Simulation summary

With r²SCAN ΔSCF on HSE06 geometries, we obtain for an O atom (bonded to 1 P at 1.61 Å and 1 Si at 1.63 Å with an angle of 152°; bonded to the added P; 1.8 Å into the amorphous SiO2 from the interface) at a Si dangling bond (backed by two O and one Si) with P in place of the Si (charge 0; 1.5 Å into the amorphous SiO2 from the interface) in a stack of SiO2 on (110)-oriented Si0.75Ge0.25 strained to match the silicon lattice (remark: atoms' shifts narrowly missed their lab check; one small model of the interface) an O 1s BE shift vs. the same atom without the defect of 0.14 eV. Calculations on an O atom (bonded to H and C, and to Al of the surface; donating an H bond to F) of intact adsorbed acetic acid on (0001)-oriented AlN with three-quarters of a monolayer of fluorine atoms, referenced to the topmost aluminum layer (adsorption density 1.00 nm⁻²) with r²SCAN ΔSCF on r²SCAN+rVV10 geometries (remark: not checked against measurements; the slab has an unscreened polarization field; a bond of the surface opens) yield a ΔE_B(O 1s) referenced to gas-phase AcOH (O bonded to H and C) of 1.20 eV, an initial-state O 1s binding-energy shift referenced to O with H and C neighbors in gas-phase AcOH of 3.06 eV and a screening part of the O 1s BE shift vs. the O with H and C neighbors in gaseous AcOH of -1.86 eV. With PBEsol on r²SCAN+rVV10 geometries, we obtain for perovskite BaTiO3 with 2 La for Ba and 2 Sc for Ti in 8 formula units (one quasi-random cell, stress-free, space group Cm, pseudocubic axes a ≤ b ≤ c) (remark: this method missed its lab check) an aa component of the electronic dielectric tensor of 5.71, an optical dielectric constant along the b axis of 5.71 and a high-frequency relative permittivity parallel to the c axis of 5.70. Calculations on initially unpassivated GaAs(110) with oxygen adsorbed to an areal density of 4.4 atoms/nm² (1.35 nm² supercell) with HSE06//r²SCAN+rVV10 (remark: a rebuilt layer, which a real surface needn't reach; r2SCAN+rVV10 missed its lab check on level shifts) yield a valence band maximum of the slab's upper half relative to vacuum of -5.43 eV and a lowest empty level of the top half of the slab, measured from vacuum of -3.61 eV. Calculations on the surface reaction NH3(ads) → NH2(ads) + H(ads) on Cp-covered Mo(321) (2.4 Cp nm⁻²) (supercell area of 1.67 nm²) with optB88-vdW//rev-vdW-DF2 (remark: not checked against measurements; the layer rearranges into a lower form than its reference; the layer has a lower arrangement that the search missed) yield an energy of reaction with all species adsorbed separately of -1.40 eV. With r²SCAN+rVV10, we obtain for one Ar atom in La2Si2O7 (amorphous) (at one cell's bottleneck, in a ring of 4 La, 1 Si and 5 O atoms, centred 1.68 Å from the nearest atom of the undisturbed glass, closest contact Ar to O 2.60 Å, at the transition state) (remark: a learned potential made the glass; bonds of the glass change; one of the path's saddles is unconfirmed, so the barrier may be too low) an atoms-in-molecules (AIM) charge on argon of -0.01 e, a Δr_max of the host atoms of 1.58 Å and a ΔE_strain of the amorphous host of 1.70 eV. With HSE06 on r²SCAN geometries, we obtain for the recoil ejection of HfF from the surface of rearranged form of bare monoclinic HfO2(001), then modified (O replaced by 2 F: 11.4 per nm²) (kick along the outward normal to the group HfF as a whole with ligands that it shared with its neighbours, which has 2 Hf-O, 4 Hf-F and 1 F-Hf bonds to the surface and whose Hf lies 1.22 Å below the highest atom, 1.06 nm² cell at 0 K) (remark: not checked against measurements) a ΔE for removal of neutral HfF to infinity (all atoms frozen) of 22.44 eV. With r²SCAN+rVV10 with HSE06 band edges, we obtain for P on the Mg site in ordered Mg0.75Cd0.25Te (P-43m, no. 215) (atomically ordered alloy) a ZPL energy for hole capture by the 0 charge state of 1.55 eV, a reorganisation energy λ for hole capture by a centre of charge 0 of 0.79 eV, an avg. phonon energy (h⁺ capture at q = 0) of 21 meV, a lower bound on the Huang–Rhys factor S for hole capture in charge state 0 of 37.7, a classical barrier for nonradiative hole capture in charge state 0 of 0.18 eV and an emission FWHM at 300 K for hole capture in charge state 0 of 0.49 eV. Calculations on an In atom (with a share of the trapped electrons; neighbours O at 2.15, 2.23, 2.23 and 2.33 Å; nearest metal Zn at 2.97 Å; 1.74 Å from the defect) at an O vacancy (charge 0; the missing O was bonded to 1 In, 1 Ga and 2 Zn; nearest metals In at 1.7 Å, Zn at 1.9 Å, Zn at 2.2 Å, Ga at 2.6 Å and In at 3.6 Å) in amorphous mixed oxide of indium, gallium and zinc in the atomic proportions 3:2:1 with r2SCAN (remark: a learned potential made the glass; includes a lasting rearrangement of the glass) yield an excess s-electron population in the atomic sphere over that of the same atom in the absence of the defect of 0.16. With HSE06, we obtain for nitrogen substituting for oxygen near the interface of amorphous Al2O3 on amorphous InGa3Zn2O8 (d = 0.7 Å from interface 1 into a-Al2O3, local coordination 3 × Al) (remark: one site in one model) a total spin moment in charge state +5 of 0.00 μ_B, a d_min of the N atom (bond to O, q = +5) of 1.180 Å and an intrinsic atomic orbital (IAO) partial charge of N in charge state +5 of 0.38 e. With r²SCAN+rVV10, we obtain for a freestanding ZrO2 membrane with (101) faces and 6 cation layers, derived from the tetragonal P42/nmc polymorph (Miller indices referred to a 3.6 × 3.6 × 5.2 Å cell, clean surfaces, 2 Ga substituting for Zr and 1 O vacancy per 45 Å² cell, dopants in the central layers) (remark: not checked against measurements; the doped film is only metastable) a mean change on doping in the bond vectors of cation layer 1, counted from the surface, mean of both faces of 0.14 Å, a mean change on doping in the bond vectors of cation layer 2, counted from the surface, mean of both faces of 0.15 Å and a mean change on doping in the bond vectors of cation layer 3, counted from the surface, mean of both faces of 0.41 Å. With ωB97M-V/SMD//B3LYP-D4, we obtain for the aqueous oxidation of the Ge-Ge bond of Ge(OH)2-Ge on an edge of a ten-atom cage cut from germanium and capped with H, as on a (100) face (a cluster model of germanium) by HO2⁻ (3 further explicit waters, etchant at 1 mol/L, multistep oxidation) (remark: this method missed its lab check; ωB97M-V's barriers for Ge and SiGe are far above those from measured etch rates) a ΔE‡_elec(gas) contribution to ΔG‡ (25 °C) of -104.5 kJ/mol, an implicit-solvent correction to the activation free energy at 25 °C of 108.3 kJ/mol, a ΔZPVE term in ΔG‡ (25 °C) of 6.2 kJ/mol, a thermal enthalpy correction to ΔG‡ (excluding ZPE) at 25 °C of 0.2 kJ/mol and a -TΔS term in the Gibbs free energy barrier at 25 °C of 57.2 kJ/mol. With r²SCAN-D4//ωB97X-D3(BJ), we obtain for electron ionization of gaseous Fe(CO)4(PF3) with neutral loss of Fe(CO)3(PF3) to leave CO⁺ and 2 free electrons (remark: not checked against measurements; the double hybrid and the other functionals disagree; a ground state's spin is unsure) an E_th (thermochemical, 0 K) of 15.74 eV. Calculations on a parallel bilayer of boron phosphide sliding from Ab Bc to Ab Ca stacking (stacking order: bottom → top, anions: uppercase) with r²SCAN+rVV10 (remark: this method missed its lab check) yield a shear domain-wall width w from the Frenkel-Kontorova (FK) model of 5.73 nm. With optB86b-vdW on r²SCAN geometries, we obtain for Ga diffusion via vacancies in tungsten carbide (WC) (P-6m2, no. 187) (substitutional on the C site, paired with V_C) (remark: not checked against measurements) a solute–vacancy binding enthalpy at 0 K (positive when the pair is bound) of 0.39 eV. With ωB97M-V//ωB97X-D3(BJ), we obtain for the gas-phase ion-pair formation e⁻ + TaCl3(OiPr)2 → TaCl2(OiPr)2⁺ + Cl⁻ + e⁻ (remark: not checked against measurements) an E_th (thermochemical, 0 K) of 6.13 eV. With harmonic transition-state theory on RPBE//rev-vdW-DF2, we obtain for the reaction CH3CH(CH3)OH* → CH3C(CH3)OH* + H* on Ru(0001) precovered with 1.3 hfac per nm² (1.59 nm² cell, hfac: hexafluoroacetylacetonate) (remark: any barrier to entering the layer is left out; may be too fast, as any rise to the separated fragments isn't counted) a log10 of the reactive sticking coefficient at 300 °C, neglecting site blocking by the layer of -12.8. With PBEsol on HSE06 geometries, we obtain for vanadium on the Si site adjacent to Cl on the C site in 4H-silicon carbide (P63mc, no. 186) (4H polytype, charge +2, spin 1, on the quasi-cubic site of C and the quasi-cubic site of Si, about C3v symmetry, nucleus: C with 4 Si at 1.93 to 1.96 Å and 1 V at 2.41 Å, 2.41 Å from the atom with the most spin) an A_iso(¹³C) of -3.79 MHz, an axial component b of the carbon-13 hyperfine tensor (A∥ = a + 2b) of -0.11 MHz and a site spin magnetisation (Voronoi-cell integration) of 0.027 electrons. Calculations on the aqueous half-reaction [SbF4(OH)2]⁻ + 2 H⁺ + 2 e⁻ ⇌ [SbF4(H2O)]⁻ + H2O with r²SCAN-D4/SMD//B3LYP-D4 with 12 explicit outer waters (remark: the method's mean absolute error on like measurements is 0.30 V) yield an E°_red (vs. SHE) of 0.53 V. With B2GP-PLYP-D3(BJ)//ωB97X-D3(BJ), we obtain for the gas-phase dissociative electron attachment e⁻ + V(NtBu)Br3 → V(NtBu)Br2 + Br⁻ (remark: not checked against measurements; the double hybrid and the other functionals disagree; spin-contaminated) an E_th (thermochemical, 0 K) of 1.13 eV. Calculations on a single iron adatom supported on monolayer HfS2 in the 1T phase (unreacted adsorbed state) with PBEsol (remark: the same calculation in r2SCAN+rVV10 missed its lab check) yield an adsorption energy relative to the isolated gas-phase atom (positive = exothermic) of 4.67 eV. Calculations on an ordered monolayer of the phosphonic acid C12H24F3O3P (R-PO(OH)2 → RPO3H* + ½ H2, R = 12,12,12-trifluorododecyl) on clean Au(111) (grafting density 4.58 molecules/nm², 1 per simulation cell) with BEEF-vdW on rev-vdW-DF2 geometries (remark: this kind of calculation missed its lab check; such changes were mostly too negative; without the herringbone reconstruction) yield a work function change upon coating of 0.58 eV. Calculations on the reaction P=O + H2 → P(H)-OH of one molecule with one P=O bond in BPSG (Si28B6P4O75 model, Si:B:P = 14:3:2) (at one 1.46 Å bond picked for a low transition state, with the attacked P bonded to O at 1.46, O at 1.55, O at 1.57 and O at 1.57 Å, and the double bond's O to 1 P, with the molecule beside it, before it reacts) with r²SCAN+rVV10 (remark: the glass is a bond-switching model) yield an atoms-in-molecules (AIM) charge on the P undergoing attack of 3.77 e, a net charge of the double-bond O atom (Bader partitioning) of -1.49 e, a Bader charge q of the attacking H from the incoming molecule of -0.01 e and a QTAIM charge of the transferred H atom of 0.02 e. Calculations on Na on the Zn site in ordered Mg0.125Zn0.875Se (F-43m, no. 216) (ordered alloy, 24g site, 4 Se nearest neighbours at a mean 2.46 Å, under the growth conditions most favourable to the defect, Δμ_Na = -1.96 eV, Δμ_Zn = -1.66 eV) with r²SCAN with HSE06 band edges (remark: not checked against measurements) yield an E_f(q = +1, E_F = E_VBM) of 1.94 eV, an E_f(q = 0, E_F = E_VBM) of 1.48 eV, an E_f(q = -1, E_F = E_VBM) of 1.87 eV and a defect formation energy at mid-gap of 0.62 eV. With r²SCAN ΔSCF on r²SCAN+rVV10 geometries, we obtain for a Cl atom (bonded to Mo, and to Si of the surface) of intact adsorbed MoO2Cl2 on bare Si(100), with buckled dimers (p(2×2)) (coverage 0.85 per nm²) (remark: its lab check passed, but had no case like this; at best metastable, as a reacted form is lower) a binding energy E_b of the chlorine 2p3/2 level with respect to the vacuum level of the surface without adsorbates (calibrated to one measured line) of 204.80 eV. With r²SCAN on r²SCAN+rVV10 geometries, we obtain for a surface Ti atom (bonded to 5 N, and to N of the adsorbate; 0.2 Å above the adsorbate-free surface's top heavy atom) beside the adsorbed product of the step SiH2(NHtBu)2 → SiH2(NHtBu)* + NHtBu* on bare TiN(100) (coverage 0.86 per nm²) (remark: the program warned about the relaxation's electronic state; the product may have lower forms) a Bader charge on Ti in the ground state of 1.97 e and a net Bader charge of the core-ionized titanium atom, core-hole charge included of 1.59 e. Calculations on the Ti→S substitution at the coincident-site-lattice interface of C54 TiSi2(001) and 2H (wurtzite) AlN(000-1) with N termination (a single solute atom per 0.79 nm², 4:9 in-plane cell ratio, misoriented by 0.1°, AlN strained 2.5%/1.9%, shortest axis taken as a and longest as c) with RPBE (remark: the same calculation in r2SCAN missed its lab check; an idealized interface, with no sites tried inside the AlN; may depend strongly on the coverage; the conductor would break within itself first; the fracture surfaces are metastable) yield a change in Griffith work of interfacial separation per solute atom (Rice-Wang, negative if embrittling), solute on the TiSi2 fracture surface of -2.96 eV. Calculations on H2O on the θ-CuAl2(101) surface terminated by Al and Cu with detailed balance with unit sticking on rev-vdW-DF2 (remark: this method missed its lab check on binding energies) yield a log10(k_des/s⁻¹) at 200 °C of 10.1, a log10(k_des/s⁻¹) at 300 °C of 11.0 and a log10(k_des/s⁻¹) at 400 °C of 11.6. Calculations on the band of the wag of NH2 bonded to Hf and Si (one mode per cell) at the reacting site after the step N-Hf(NH2)(NMe2)2* + NH3 → N-Hf(NH2)2(NMe2)* + HNMe2 (earlier: Hf(NMe2)4 binds at N-H and loses NMe2 as HNMe2, then NH3 replaces the grafted group's NMe2 with NH2, releasing HNMe2) on β-Si3N4(0001) with NH2 and NH coverages of 6.0 and 6.0 nm⁻² (1.5 nm² surface cell) with PBEsol (remark: such values missed their lab check in r2SCAN+rVV10; another conformer than in r2SCAN+rVV10; the product may have lower forms) yield a harmonic frequency of 785 1/cm. With r²SCAN+rVV10, we obtain for a single quintuple layer of In2S2Se in the α-In2Se3 type with S-In-Se-In-S atomic sheets from the bottom (in a form that is polar, but stacked as AbBaC, on the polar form's lattice) (remark: not checked against measurements) a ΔE relative to the polar phase of 3.25 meV per 5-atom cell. Calculations on interstitial O near the interface of HfSiO4 on Si(001) (0.5 Å into the Si from interface 2, the lower (001) face of Si against HfSiO4, bonded to 3 Si at charge +2, bonded to 2 Si at charge -2) with TASK (remark: one site in one model; one charge is only metastable; not converged with the cell's size; its depth differs with its charge; the same calculation in HSE06 missed its lab check) yield a defect level (+2/+1) above E_V of silicon of -0.01 eV, a defect level (+2/0) above E_V of silicon of -1.60 eV and a defect level (+1/0) above E_V of silicon of -3.20 eV. With r²SCAN molecular dynamics, we obtain for the Sb PKA in antimony telluride (Sb2Te3) (Bi2Te3-type, 6 Te nearest neighbours, 140 atoms, 0 K, lattice fixed at r2SCAN+rVV10, PKA launched about 3° off [10-10], 42° away from a bonded neighbour, passing 2.1 Å from the Te atom lying 2.4 Å ahead) (remark: not checked against measurements; from the kinematics of one head-on collision with a free atom) a threshold H ion energy for any lasting displacement damage of 292 eV, a threshold He ion energy for any lasting displacement damage of 77.2 eV, a threshold B ion energy for any lasting displacement damage of 31.8 eV, a threshold F ion energy for any lasting displacement damage of 20.4 eV, a threshold Ar ion energy for any lasting displacement damage of 12.8 eV and a threshold As ion energy for any lasting displacement damage of 10.1 eV.